First-principles data

Crystal, Symmetry, Functional, Lattice constant a [Å], Lattice constant c [Å], Density [g/cm³], Mean distance to the nearest neighbour [Å], Shortest distance from As to its first shell of neighbours [Å], Longest distance from As to its first shell of neighbours [Å]
ZnCdAsCl, "R3m, No. 160", GGA-PBEsol, 4.127, 20.63, 4.717, 2.497, 2.386, 2.526